Calculated properties

orthorhombic CaIrGa₄ [Pmma]
functional: r2SCAN
magnetization M: 0.00 μB per atom

monoclinic InAl₅Sb₆ [Cm]
functional: r²SCAN+rVV10
magnetization M: 0.00 μB per atom

tetragonal Ta₄CoSi [I422]
functional: r2SCAN
magnetization M: 0.00 μB per atom

Lu3Ga5O12 [Ia-3d]
functional: r2SCAN
magnetization M: 0.00 μB per atom